{"compound": "polar Pca2₁ HfO2 with cation-site fractions of 3.12% Y and 3.12% V", "system": "fully relaxed Hf30YVO64 supercell, one special quasi-random structure", "method": "r2SCAN+rVV10", "average Born effective charge of Y [e]": 4.04, "average Born effective charge of Hf [e]": 5.22, "average Born effective charge of V [e]": 5.65, "average Born effective charge of O [e]": -2.60}